Simulation summary

At the DFT-r2SCAN level, ZrCuSiAs-type LaMnAsO (P4/nmm, No. 129) shows a modulus of elasticity in shear of 43 GPa and an elastic modulus (E) of 108 GPa.
At the DFT-r2SCAN level, La4AsS3 (I4/mmm) shows a modulus of elasticity in shear of 44 GPa and an elastic modulus (E) of 111 GPa.
At the r2SCAN+rVV10 level, Mg2Sn2AsP3 (C2, No. 5) shows a modulus of elasticity in shear of 28 GPa and an elastic modulus (E) of 73 GPa.
At the DFT-r2SCAN level, CdPd15Pt18Se30 (P-43m, No. 215) shows a modulus of elasticity in shear of 33 GPa and an elastic modulus (E) of 90 GPa.
At the r2SCAN+rVV10 level, Cs5Ta4ReOF28 (P1, No. 1) shows a modulus of elasticity in shear of 7 GPa and an elastic modulus (E) of 18 GPa.
At the r2SCAN+rVV10 level, Au2SiTe3 (Cmc21) shows a modulus of elasticity in shear of 18 GPa and an elastic modulus (E) of 49 GPa.
According to r2SCAN+U, KCuO2 (potassium cuprate(III)) (Immm, No. 71) has a modulus of elasticity in shear of 19 GPa and an elastic modulus (E) of 49 GPa.
At the r2SCAN+U level, Ta2VO6 (Pbcn, No. 60) shows a modulus of elasticity in shear of 77 GPa and an elastic modulus (E) of 200 GPa.
At the DFT (LDA) level, Zr3RuRhPtIn3 (P-6, No. 174) shows a modulus of elasticity in shear of 56 GPa and an elastic modulus (E) of 150 GPa.
According to r2SCAN+rVV10, Al2BiSb (R3m) has a modulus of elasticity in shear of 29 GPa and an elastic modulus (E) of 73 GPa.
According to r2SCAN+U, Cu3O4 (P4/m) has a modulus of elasticity in shear of 19 GPa and an elastic modulus (E) of 50 GPa.
According to DFT-r2SCAN, CuAl3As2Te2 (P-4m2, No. 115) has a modulus of elasticity in shear of 34 GPa and an elastic modulus (E) of 88 GPa.